DFT results

- a-InGaZnO₄ model prepared by cooling at 270 K/ps, O atom (bonded to 1 In and 2 Ga; 3.28 Å from the defect) at an O vacancy (charge 0; the missing O was bonded to 2 In, 1 Ga and 1 Zn; nearest metals Ga at 1.6 Å, In at 1.9 Å, Zn at 2.0 Å, In at 2.3 Å and In at 3.6 Å): LAK on r2SCAN geometries (remark: such values missed their lab check; a learned potential made the glass) ¹⁷O C_Q 4.07 MHz